With HISS, we obtain for an O vacancy near the interface of orthorhombic HfO<sub>2</sub>(100) on amorphous SiO<sub>2</sub> (at a depth of 1.9 Å in amorphous SiO<sub>2</sub> from interface 1, 2-fold coordinated by Si) (remark: one site in one model; a metastable level in HSE06; the defect moves or rebonds away from this site; not converged with the cell's size; the same calculation in HSE06 missed its lab check) a CTL (+2/+1) relative to the o-HfO<sub>2</sub> VBM of 4.80 eV.
With HSE, we obtain for an O vacancy near the interface of orthorhombic HfO2(100) on amorphous Al2O3 (1.9 Å into the amorphous Al2O3 from interface 2, at a site bonded to 3 Al) (remark: one site in one model; a metastable level; not converged with the cell's size; this method missed its lab check) a CTL (+1/0) relative to the o-HfO<sub>2</sub> VBM of 3.00 eV, a (+1/0) CTL below the CBM of orthorhombic HfO<sub>2</sub> of 3.03 eV, a thermodynamic transition level ε(+1/0) relative to the valence band maximum of amorphous Al<sub>2</sub>O<sub>3</sub> of 2.56 eV and a (+1/0) charge transition level below the CBM of amorphous Al<sub>2</sub>O<sub>3</sub> of 2.88 eV.